Relaxed structures from a DFT study of Al on Si's site next to Be on Si's site in SiC (P63mc); 4H polytype, on the hexagonal site of Si and the quasi-cubic site of Si

They can include metastable forms, forms that only their symmetry keeps from distorting, and reference structures, such as a clean host or a free molecule. Many lattices were held, and may come from another functional. Learned potentials proposed many of the starting structures, and made any amorphous part.

A supercell with the defect (1 Al, 1 Be, 80 C and 78 Si atoms, net moment 1 μB), relaxed in HSE06:
160
Lattice="-6.1558 10.6622 0 7.6948 -2.6655 -10.0772 -12.3116 -5.3311 0" pbc="T T T"
Si -6.165 -0.007 -10.073
Si -3.079 -0.004 -10.069
Si 0.013 0 -10.07
Si -1.526 2.666 -10.073
Si 1.545 2.667 -10.076
C -6.155 -5.33 -8.189
C -3.08 -5.329 -8.188
C -7.695 -2.667 -8.189
C -4.617 -2.664 -8.191
C -1.537 -2.665 -8.189
C 1.543 -2.672 -8.193
C 4.619 -2.671 -8.192
C -9.232 0 -8.186
C -6.159 -0.001 -8.187
C -3.076 0 -8.186
C 0.006 -0.003 -8.185
C 3.08 -0.004 -8.19
C -10.772 2.666 -8.188
C -7.697 2.667 -8.187
C -4.621 2.662 -8.187
C -1.531 2.661 -8.184
C 1.542 2.665 -8.187
C -6.157 5.33 -8.19
C 0.003 5.33 -8.187
C -3.076 5.307 -8.129
Si -4.618 -6.22 -7.562
Si -6.156 -3.552 -7.56
Si -3.079 -3.551 -7.561
Si 0.003 -3.558 -7.562
Si -7.697 -0.89 -7.557
Si -4.618 -0.887 -7.559
Si -1.537 -0.89 -7.558
Si 1.544 -0.897 -7.559
Si 4.618 -0.893 -7.565
Si -9.236 1.777 -7.558
Si -6.159 1.778 -7.558
Si -3.078 1.78 -7.56
Si 0.004 1.775 -7.555
Si 3.078 1.773 -7.56
Si -7.695 4.446 -7.564
Si -4.613 4.443 -7.554
Si -1.541 4.444 -7.551
Si 1.538 4.443 -7.558
Si -3.074 7.092 -7.564
Si 0 7.105 -7.559
C -7.697 -6.221 -5.665
C -9.237 -3.557 -5.666
C -6.157 -3.548 -5.667
C -3.08 -3.547 -5.667
C -10.773 -0.89 -5.662
C -7.698 -0.889 -5.663
C -4.62 -0.884 -5.671
C -1.539 -0.889 -5.665
C 1.539 -0.891 -5.663
C -12.311 1.777 -5.661
C -9.238 1.778 -5.661
C -6.162 1.78 -5.664
C -3.08 1.78 -5.665
C 0 1.774 -5.66
C -10.775 4.444 -5.665
C -7.698 4.445 -5.664
C -4.626 4.438 -5.653
C -1.531 4.437 -5.652
C -6.153 7.107 -5.666
C -3.075 7.11 -5.661
Si -6.145 -5.317 -5.048
Si -7.699 -2.667 -5.045
Si -4.618 -2.661 -5.028
Si -1.535 -2.666 -5.044
Si -12.31 -0.001 -5.037
Si -9.235 0 -5.04
Si -6.157 0.002 -5.047
Si -3.08 0.003 -5.045
Si 0.001 -0.001 -5.04
Si 3.078 0 -5.041
Si -13.847 2.666 -5.04
Si -10.775 2.669 -5.04
Si -7.701 2.67 -5.043
Si -4.621 2.666 -5.038
Si -1.538 2.665 -5.037
Si 1.538 2.665 -5.04
Si -9.246 5.347 -5.048
Si -6.158 5.332 -5.038
Si -3.077 5.328 -5.046
Si -4.613 7.995 -5.041
C -9.239 -5.332 -3.151
C -10.777 -2.664 -3.151
C -7.707 -2.664 -3.161
C -4.613 -2.654 -3.162
C -6.154 0.006 -3.162
C -3.076 0.003 -3.161
C 0.001 -0.001 -3.15
C -13.851 2.665 -3.15
C -7.693 2.67 -3.152
C -12.397 5.287 -3.179
C -9.157 5.295 -3.177
C -3.077 5.331 -3.152
C -7.683 7.998 -3.16
C -12.31 0 -3.147
C -9.236 0 -3.15
C -10.774 2.663 -3.147
C -4.617 2.665 -3.148
C -1.54 2.664 -3.148
C -6.151 5.332 -3.149
C -4.612 7.998 -3.15
Si -10.776 -4.437 -2.517
Si -7.7 -4.423 -2.508
Si -12.313 -1.777 -2.519
Si -9.239 -1.775 -2.519
Si -6.169 -1.788 -2.52
Si -3.064 -1.781 -2.52
Si -13.847 0.886 -2.518
Si -10.773 0.887 -2.517
Si -7.7 0.884 -2.516
Si -4.613 0.884 -2.521
Si -1.537 0.889 -2.518
Si -15.385 3.557 -2.518
Si -12.297 3.553 -2.505
Si -9.254 3.556 -2.503
Si -6.153 3.557 -2.517
Si -3.076 3.553 -2.52
Si -7.688 6.239 -2.507
Si -4.61 6.224 -2.517
Si -6.149 8.888 -2.517
Be -10.768 6.367 -2.416
C -6.239 -1.746 -0.667
C -10.774 6.051 -0.705
C -9.146 8.921 -0.663
C -10.773 -4.44 -0.623
C -12.316 -1.773 -0.624
C -9.254 -1.778 -0.624
C -13.852 0.884 -0.624
C -10.773 0.889 -0.622
C -7.701 0.896 -0.626
C -4.613 0.883 -0.627
C -1.529 0.902 -0.624
C -12.317 3.532 -0.62
C -9.229 3.539 -0.62
C -15.383 3.555 -0.622
C -6.151 3.555 -0.622
C -3.078 3.553 -0.624
C -13.856 6.222 -0.621
C -7.684 6.223 -0.619
C -4.611 6.221 -0.622
C -6.132 8.885 -0.622
Si -10.782 -2.664 -0.002
Si -7.705 -2.655 -0.006
Si -12.313 0 -0.001
Si -9.236 -0.003 0
Si -6.156 -0.006 -0.008
Si -3.063 -0.005 -0.012
Si 0.001 -0.001 -0.003
Si -16.92 2.666 0.001
Si -4.614 2.659 -0.004
Si -1.538 2.669 -0.003
Si -15.393 5.332 0
Si -12.323 5.32 -0.003
Si -3.079 5.327 -0.001
Al -10.765 8.026 -0.039
Si -7.683 8.01 -0.005

A supercell with the defect (1 Al, 1 Be, 80 C and 78 Si atoms, net moment 3 μB), relaxed in HSE06:
160
Lattice="-6.1558 10.6622 0 7.6948 -2.6655 -10.0772 -12.3116 -5.3311 0" pbc="T T T"
Si 0.005 -0.001 -10.076
C -6.154 -5.33 -8.188
C -3.081 -5.331 -8.188
C -7.693 -2.668 -8.187
C -4.617 -2.667 -8.189
C -1.538 -2.667 -8.188
C 1.541 -2.667 -8.191
C 4.62 -2.666 -8.189
C -9.231 -0.002 -8.187
C -6.157 -0.004 -8.188
C -3.076 -0.002 -8.188
C 0.005 -0.002 -8.187
C 3.081 -0.002 -8.188
C -10.772 2.665 -8.188
C -7.696 2.665 -8.189
C -4.618 2.661 -8.188
C -1.534 2.662 -8.188
C 1.542 2.664 -8.188
C -6.158 5.331 -8.189
C 0.004 5.33 -8.188
C -3.077 5.316 -8.125
Si -4.619 -6.222 -7.559
Si -6.155 -3.556 -7.555
Si -3.078 -3.555 -7.559
Si 0.003 -3.557 -7.562
Si -7.696 -0.893 -7.557
Si -4.617 -0.892 -7.561
Si -1.536 -0.891 -7.56
Si 1.542 -0.894 -7.559
Si 4.619 -0.891 -7.559
Si -9.236 1.775 -7.56
Si -6.159 1.774 -7.563
Si -3.078 1.777 -7.566
Si 0.003 1.774 -7.56
Si 3.078 1.773 -7.559
Si -7.697 4.443 -7.563
Si -4.614 4.442 -7.562
Si -1.543 4.441 -7.561
Si 1.538 4.442 -7.56
Si -3.077 7.095 -7.565
Si -0.001 7.104 -7.56
C -7.692 -6.219 -5.66
C -9.236 -3.557 -5.665
C -6.155 -3.554 -5.66
C -3.08 -3.552 -5.664
C -10.772 -0.891 -5.662
C -7.697 -0.892 -5.663
C -4.617 -0.887 -5.667
C -1.539 -0.889 -5.665
C 1.54 -0.889 -5.662
C -12.312 1.774 -5.662
C -9.237 1.775 -5.663
C -6.16 1.778 -5.667
C -3.08 1.779 -5.666
C -0.001 1.775 -5.663
C -10.775 4.44 -5.664
C -7.7 4.444 -5.665
C -4.628 4.439 -5.657
C -1.534 4.437 -5.656
C -6.155 7.108 -5.665
C -3.077 7.111 -5.66
Si -9.23 -5.332 -5.038
Si -6.141 -5.325 -5.025
Si -7.696 -2.67 -5.041
Si -4.616 -2.672 -5.02
Si -1.537 -2.668 -5.043
Si -9.234 -0.002 -5.04
Si -6.156 -0.003 -5.046
Si -3.078 -0.001 -5.044
Si 0.002 -0.002 -5.041
Si -13.848 2.666 -5.04
Si -10.774 2.664 -5.04
Si -7.7 2.667 -5.043
Si -4.62 2.664 -5.042
Si -1.538 2.664 -5.041
Si 1.539 2.664 -5.041
Si -9.248 5.338 -5.037
Si -6.162 5.333 -5.039
Si -3.079 5.329 -5.049
Si 0.001 5.328 -5.04
Si -4.614 7.996 -5.041
C -10.775 -2.665 -3.151
C -7.702 -2.665 -3.157
C -4.61 -2.623 -3.151
C -6.155 0.015 -3.161
C -3.073 0.015 -3.16
C 0.004 0.002 -3.15
C -7.696 2.672 -3.153
C -4.619 2.671 -3.151
C -1.539 2.669 -3.151
C -9.196 5.312 -3.164
C -3.081 5.333 -3.153
C -7.686 8.003 -3.158
C -9.229 -5.33 -3.148
C -12.312 0 -3.148
C -9.236 0 -3.149
C -13.849 2.664 -3.15
C -10.774 2.662 -3.148
C -12.332 5.312 -3.149
C -6.16 5.336 -3.149
C -4.612 8 -3.15
Si -10.768 -4.439 -2.518
Si -7.676 -4.433 -2.51
Si -12.311 -1.776 -2.519
Si -9.236 -1.778 -2.517
Si -6.167 -1.784 -2.511
Si -3.063 -1.774 -2.514
Si -13.848 0.888 -2.519
Si -10.773 0.887 -2.517
Si -7.701 0.888 -2.513
Si -4.613 0.889 -2.519
Si -1.533 0.893 -2.516
Si -15.382 3.557 -2.519
Si -12.299 3.563 -2.512
Si -9.252 3.561 -2.508
Si -6.157 3.56 -2.518
Si -3.077 3.556 -2.52
Si -7.706 6.239 -2.509
Si -4.615 6.226 -2.518
Be -10.797 6.296 -2.496
Si -6.149 8.888 -2.517
C -6.243 -1.728 -0.659
C -9.143 8.937 -0.657
C -10.771 -4.441 -0.623
C -12.314 -1.772 -0.624
C -9.254 -1.778 -0.623
C -13.852 0.883 -0.624
C -10.774 0.888 -0.623
C -7.702 0.901 -0.623
C -4.614 0.889 -0.625
C -1.526 0.907 -0.623
C -12.32 3.534 -0.621
C -9.226 3.538 -0.622
C -15.382 3.555 -0.622
C -6.153 3.556 -0.622
C -3.078 3.554 -0.624
C -10.775 6.106 -0.645
C -13.854 6.223 -0.62
C -7.689 6.223 -0.62
C -4.612 6.221 -0.623
C -6.133 8.885 -0.622
Al -10.774 8.015 -0.068
Si -13.849 -2.659 -0.001
Si -10.782 -2.665 -0.001
Si -7.704 -2.654 -0.008
Si -12.313 -0.001 -0.002
Si -9.236 -0.002 -0.002
Si -6.165 -0.002 -0.01
Si -3.065 0.002 -0.009
Si 0.001 -0.001 -0.003
Si -16.92 2.666 -0.001
Si -13.856 2.656 0
Si -10.774 2.661 0
Si -4.616 2.662 -0.003
Si -15.39 5.332 -0.003
Si -12.32 5.315 -0.015
Si -9.231 5.317 -0.015
Si -6.154 5.332 -0.001
Si -3.08 5.327 -0.001
Si -7.688 8.009 -0.006
